Simulation summary

r2SCAN meta-GGA gives ordered Sr1.5Ca0.5SiO4 (C2/c) an energy of formation of -3.29 eV per atom.
r2SCAN meta-GGA predicts that the titanium sulfide Ti5S8 (C2/m) has an elongation of the equilibrium shape of 1.3, a flatness of the equilibrium shape of 1.1, a share of the equilibrium shape on its main form of face of 70 %, a mean surface energy of the equilibrium shape of 0.457 J/m², a formation energy of a 5 nm particle of -1.531 eV per atom and a sphericity of the equilibrium shape of 0.83.
r2SCAN meta-GGA gives PrRhIn2 (Cmcm) (remark: 4f moments left out) a net moment of 0.00 μB per atom.
r2SCAN meta-GGA gives a neutral Ga vacancy in manganese gallium fluoride MnGaF5 (C2/c) a change of the net moment by a vacancy of 0.00 μB.
r2SCAN meta-GGA gives the cobalt nickel germanide CoNi47Ge16 (I4/mmm) a density of 9.36 g/cm³, an energy above competing phases of 4 meV/atom, a cohesive energy of 4.70 eV/atom and a states at Fermi level of 0.42 per eV per atom.
a search for surface states (r²SCAN+rVV10) predicts that HgCd3S4 (P-43m) (face: (1 1 0)) has a theoretical part of the gap that surface states fill of 0.08 eV, a theoretical reach of filled surface states into the gap of 0.08 eV and a theoretical reach of empty surface states into the gap of 0.00 eV.
r2SCAN meta-GGA gives Sc5As2Se (Pnma) a shear modulus of 47 GPa and a Young's modulus of 120 GPa.
r²SCAN+rVV10 gives CuSbSe (Pnma) a volume of 24.4 Å³ per atom.
r²SCAN+rVV10 predicts that potassium tetraselenoantimonate (R3c) has a flatness of the equilibrium shape of 1.
r2SCAN meta-GGA gives the strontium calcium nitride Sr2Ca2N3 (C2/m) a theoretical band gap of 0.49 eV.
r2SCAN meta-GGA gives a (110)-oriented surface of samarium rhodium germanide Sm2RhGe3 (Fmmm) a work function of 3.85 eV.
HSE06+D3 predicts that ZnAg2P2S6 (C2/c) has a volume of 19.6 Å³ per atom.
HSE06 hybrid DFT gives the strontium beryllium phosphide SrBe2P2 (I4/mmm) a theoretical band gap of 1.31 eV.
r2SCAN meta-GGA gives a neutral La vacancy in orthorhombic lanthanum lutetium oxide a change of the net moment by a vacancy of 0.00 μB.
r2SCAN meta-GGA predicts that a neutral O vacancy in NaErTi2O6 (Pmc21) (remark: 4f moments left out) has a change of the net moment by a vacancy of 1.98 μB.
r2SCAN meta-GGA gives the (001) surface of LiV2N3 (Cmcm) an adsorption energy of H by r2SCAN of 0.08 eV, an adsorption energy of S by r2SCAN of 0.22 eV and an adsorption energy of H less that of S by r2SCAN of -0.14 eV.